Calculated properties

transition-state theory on rev-vdW-DF2//r2SCAN+rVV10 run on clean W(110) surface, reaction [CHO2]* + MoCl5 → Cl* + [CHO2]MoCl4* at a full inhibitor layer of HCOOH (bound by HCOOH → CHO2* + ½ H2; 7.4 per nm²), less one molecule per cell,, cell footprint 1.48 nm², gas pressure set to 10 Pa (remark: not checked against measurements; with estimated vibrations) finished: Arrhenius activation energy referenced to the adsorbed state at 400 °C = 1.16 eV, base-10 logarithm of the unimolecular rate constant from the adsorbed state in s⁻¹ at 400 °C = 4.5, log10 of the reverse rate constant in s⁻¹ at 400 °C = 6.6, base-10 logarithm of the per-site forward rate in s⁻¹ at 400 °C, assuming no reverse reaction = 2.5
transition-state theory on rev-vdW-DF2//r2SCAN+rVV10 run on bare WC(0001), ending in W, reaction aniline → NHPh* + H* (by N-H scission), cell footprint 0.88 nm², gas pressure set to 10 Pa (remark: this method missed its lab check on sticking probabilities) finished: Arrhenius activation energy referenced to the adsorbed state at 250 °C = 0.74 eV, base-10 logarithm of the unimolecular rate constant from the adsorbed state in s⁻¹ at 250 °C = 6.3, log10 of the reverse rate constant in s⁻¹ at 250 °C = 4.2, log10 of the reactive sticking coefficient at 250 °C = 0.0
transition-state theory on rev-vdW-DF2//r2SCAN+rVV10 run on a-Si3N4 with 4.3 NH2/nm² and 4.3 NH/nm², reaction MoF6 → MoF5* + F* at a full inhibitor layer of acetic acid (bound by AcOH + NH2* → C2H3O2* + NH3; 4.3 per nm²), cell footprint 1.16 nm², gas pressure set to 10 Pa (remark: not checked against measurements; from a constrained structure, not a true saddle; its edge-sharing tetrahedra may be unusually reactive; one patch of a glass that a learned potential made; the slab has a lower form; with estimated vibrations) finished: Arrhenius activation energy referenced to the adsorbed state at 400 °C = 0.52 eV, base-10 logarithm of the unimolecular rate constant from the adsorbed state in s⁻¹ at 400 °C = 7.1, log10 of the reverse rate constant in s⁻¹ at 400 °C = 6.5, base-10 logarithm of the per-site forward rate in s⁻¹ at 400 °C, assuming no reverse reaction = -1.8
transition-state theory on r2SCAN+rVV10 run on clean Cu(111) surface, reaction AlMe3 → C3H8Al* + H* (by C-H scission; AlMe3 = trimethylaluminium), cell footprint 0.88 nm², gas pressure set to 10 Pa (remark: this method missed its lab check on sticking probabilities) finished: Arrhenius activation energy referenced to the adsorbed state at 250 °C = 0.86 eV, log₁₀ of the Arrhenius prefactor for the surface reaction starting from the adsorbed state, in s⁻¹, at 250 °C = 12.5, base-10 logarithm of the unimolecular rate constant from the adsorbed state in s⁻¹ at 250 °C = 4.2, log10 of the reverse rate constant in s⁻¹ at 250 °C = 5.7, log10 of the reactive sticking coefficient at 250 °C = -3.0
transition-state theory on optB88-vdW//r2SCAN+rVV10 run on clean Ru(0001) surface, reaction nPrCOOH → C4H7O2* + H* (by C-H scission; nPrCOOH = butanoic acid), cell footprint 1.01 nm², gas pressure set to 10 Pa (remark: r2SCAN+rVV10 missed its lab check on sticking probabilities) finished: Arrhenius activation energy referenced to the adsorbed state at 250 °C = 0.39 eV, base-10 logarithm of the unimolecular rate constant from the adsorbed state in s⁻¹ at 250 °C = 8.2, log10 of the reverse rate constant in s⁻¹ at 250 °C = 5.7, log10 of the reactive sticking coefficient at 250 °C = 0.0
transition-state theory on rev-vdW-DF2//r2SCAN+rVV10 run on a-SiO2 slab with 4.1 surface OH per nm², reaction PH3 → PH2* + H* (with the H going to the surface's O, opening one of the surface's Si-O bonds), cell footprint 1.45 nm², gas pressure set to 10 Pa (remark: this method missed its lab check on sticking probabilities; one patch of a glass that a learned potential made; the slab has a lower form) finished: Arrhenius activation energy referenced to the adsorbed state at 250 °C = 2.25 eV, base-10 logarithm of the unimolecular rate constant from the adsorbed state in s⁻¹ at 250 °C = -9.9, log10 of the reverse rate constant in s⁻¹ at 250 °C = 2.5, base-10 logarithm of the per-site forward rate in s⁻¹ at 250 °C, assuming no reverse reaction = -16.6
transition-state theory on r2SCAN+rVV10 run on bare TiN(100), reaction Ru(PhEt)(Et-chd) → Ru(PhEt)* + Et-chd* (Ru(PhEt)(Et-chd) = (1-ethyl-1,4-cyclohexadiene)(ethylbenzene)ruthenium) at a full inhibitor layer of trimethoxy(propyl)silane (bound by Si(nPr)(OMe)3 → SiC5H13O2* + CH3O*; 1.7 per nm²), less one molecule per cell,, 1.78 nm² cell, gas at 10 Pa (remark: not checked against measurements; from a constrained structure, not a true saddle; the top may be a constrained point on the way into the layer; with estimated vibrations) finished: Arrhenius activation energy referenced to the adsorbed state at 250 °C = 1.25 eV, log₁₀ of the Arrhenius prefactor for the surface reaction starting from the adsorbed state, in s⁻¹, at 250 °C = 15.7, base-10 logarithm of the unimolecular rate constant from the adsorbed state in s⁻¹ at 250 °C = 3.7, log10 of the reverse rate constant in s⁻¹ at 250 °C = -5.7, log10 of the reactive sticking coefficient at 250 °C = -5.0
transition-state theory on r2SCAN+rVV10 run on a-Al2O3 slab with 7.2 surface OH per nm², reaction OH* + ethanedithiol → C2H5S2* + H2O (ethanedithiol = 1,2-ethanedithiol), cell footprint 1.11 nm², gas pressure set to 10 Pa (remark: this method missed its lab check on sticking probabilities; one patch of a glass that a learned potential made; the slab has a lower form) finished: Arrhenius activation energy referenced to the adsorbed state at 250 °C = 0.53 eV, log₁₀ of the Arrhenius prefactor for the surface reaction starting from the adsorbed state, in s⁻¹, at 250 °C = 11.4, base-10 logarithm of the unimolecular rate constant from the adsorbed state in s⁻¹ at 250 °C = 6.3, log10 of the reverse rate constant in s⁻¹ at 250 °C = 10.6, log10 of the reactive sticking coefficient at 250 °C = -2.6
transition-state theory on optB88-vdW//r2SCAN+rVV10 run on clean Mo(110) surface, reaction MoCl5 → MoCl4* + Cl* at a full inhibitor layer of butanethiol (bound by BuSH → C4H9S* + ½ H2; 5.9 per nm²), cell footprint 1.54 nm², gas pressure set to 10 Pa (remark: not checked against measurements; each molecule is taken to wait as the bound ion; from a constrained structure, not a true saddle; the adsorbed precursor is ionized, so this holds only at about one per cell; the inhibitors move aside, over an unknown barrier; the top may be a constrained point on the way into the layer; with estimated vibrations) finished: Arrhenius activation energy referenced to the adsorbed state at 400 °C = 2.06 eV, base-10 logarithm of the unimolecular rate constant from the adsorbed state in s⁻¹ at 400 °C = -3.1, base-10 logarithm of the per-site forward rate in s⁻¹ at 400 °C, assuming no reverse reaction = -5.5
transition-state theory on optB88-vdW//r2SCAN+rVV10 run on clean C54-TiSi2(001), reaction [C5H7O2]* + Ru(tmm)(CO)3 → [C5H7O2]Ru(tmm)(CO)2* + CO (Ru(tmm)(CO)3 = tricarbonyl(trimethylenemethane)ruthenium) at a full inhibitor layer of acetylacetone (enol) (bound by Hacac → C5H7O2* + H*; 2.6 per nm²), cell footprint 1.57 nm², gas pressure set to 10 Pa (remark: not checked against measurements; a higher saddle may lie on the way; from a constrained structure, not a true saddle; the slab has a lower form; with estimated vibrations) finished: Arrhenius activation energy referenced to the adsorbed state at 250 °C = 2.69 eV, base-10 logarithm of the unimolecular rate constant from the adsorbed state in s⁻¹ at 250 °C = -14.5, log10 of the reactive sticking coefficient at 250 °C = -25.9
transition-state theory on r2SCAN+rVV10 run on clean Ir(111) surface, reaction BuSH → SBu* + H* (by S-H scission; BuSH = butanethiol), cell footprint 1.02 nm², gas pressure set to 10 Pa (remark: this method missed its lab check on sticking probabilities) finished: Arrhenius activation energy referenced to the adsorbed state at 250 °C = 0.15 eV, log₁₀ of the Arrhenius prefactor for the surface reaction starting from the adsorbed state, in s⁻¹, at 250 °C = 13.0, base-10 logarithm of the unimolecular rate constant from the adsorbed state in s⁻¹ at 250 °C = 11.5, log10 of the reverse rate constant in s⁻¹ at 250 °C = 3.0, log10 of the reactive sticking coefficient at 250 °C = 0.0
transition-state theory on HSE06-D3(BJ)//r2SCAN+rVV10 run on a-HfO2 slab with 6.7 surface OH per nm², reaction O-H* + WCl5 → O-WCl4* + HCl, cell footprint 1.19 nm², gas pressure set to 10 Pa (remark: r2SCAN+rVV10 missed its lab check on sticking probabilities; a higher saddle may lie on the way; includes a rearrangement of the surface; one patch of a glass that a learned potential made; other bonds change too; the saddle may be that of another motion; with estimated vibrations) finished: Arrhenius activation energy referenced to the adsorbed state at 250 °C = 0.74 eV, base-10 logarithm of the unimolecular rate constant from the adsorbed state in s⁻¹ at 250 °C = 4.8